Computed values

At the r²SCAN level, ScLaS3 (space group Pnma) shows an effective mass of holes in the b direction of 0.30 m0, an a-axis hole effective mass of 1.1 m0 and a c-axis hole effective mass of 1.2 m0.
At the r2SCAN+rVV10 level, Nb4FeS8 (space group C2/m) shows a 3d orbital population per Fe atom (occupied states) of 6.5, an occupied Fe 3d band center relative to the Fermi level of -3.05 eV, a 4d orbital population per Nb atom (occupied states) of 4.1, a 3p orbital population per S atom (occupied states) of 4.4 and an occupied S 3p band center relative to the Fermi level of -3.65 eV.